Computed values

1. ZnCd3Te4 in P-43m, No. 215: DFT (PBEsol) highest phonon frequency at q = 0 for the cell used in the calculation 165.8 cm⁻¹, energy of mixing ΔE_mix (reference states: ZnTe and CdTe, both in space group R3m) 6.653 meV per atom
2. BaCaHfSnO6 in I-4: MACE-MPA-0+D3(BJ) (machine-learned potential) highest phonon frequency at q = 0 for the cell used in the calculation 756.9 cm⁻¹
3. alpha-PbO2-type germanium(IV) oxide: DFT (PBEsol) highest phonon frequency at q = 0 for the cell used in the calculation 784.1 cm⁻¹
4. In2GaAlAs4 in Pmm2: PET-OMat-S (machine-learned potential) highest phonon frequency at q = 0 for the cell used in the calculation 326.6 cm⁻¹
5. SiGeO4 in C2221, No. 20: DFT (PBEsol) highest phonon frequency at q = 0 for the cell used in the calculation 1089 cm⁻¹, energy of mixing ΔE_mix (reference states: SiO2 and GeO2, both in space group P43212) 13.35 meV per atom
6. In3AsSbP in Cmc21, No. 36: PET-OMat-S (machine-learned potential) highest phonon frequency at q = 0 for the cell used in the calculation 253.7 cm⁻¹
7. zinc-blende ZnSe in F-43m: DFT-LDA highest phonon frequency at q = 0 for the cell used in the calculation 224.7 cm⁻¹
8. hafnium triselenide, free-standing 2D crystal: DFT (PBE) highest phonon frequency at q = 0 for the cell used in the calculation 277.6 cm⁻¹